DFT results

gas-phase ligand-exchange TS for Ni(CH<sub>2</sub>CHCH<sub>2</sub>)<sub>2</sub> + AlH<sub>3</sub> → NiH(CH<sub>2</sub>CHCH<sub>2</sub>) + AlH<sub>2</sub>(CH<sub>2</sub>CHCH<sub>2</sub>), 2-step reaction in the singlet state, step 2 by ωB97X-D3(BJ) => r(Ni–C) of the scissile bond 2.31 Å, Mayer bond order of the reaction's scissile Ni–C bond 0.56, r(Al–H) of the scissile bond 1.78 Å, Mayer bond order of the reaction's scissile Al–H bond 0.44, distance between the Ni and H atoms that become bonded in the reaction 1.58 Å, Mayer bond order of the Ni–H bond formed in the reaction 0.46
product complex of the gas-phase ligand exchange Ni(CH2CHCH2)Cp + Si2H6 → NiHCp + CH2CHCH2SiH2SiH3, multiplicity = 1 by ωB97X-D3(BJ) => r(Ni–C) of the scissile bond 3.36 Å, Mayer bond order of the reaction's scissile Ni–C bond 0.00, r(Si–H) of the scissile bond 1.85 Å, Mayer bond order of the reaction's scissile Si–H bond 0.33, distance between the Ni and H atoms that become bonded in the reaction 1.45 Å, Mayer bond order of the Ni–H bond formed in the reaction 0.59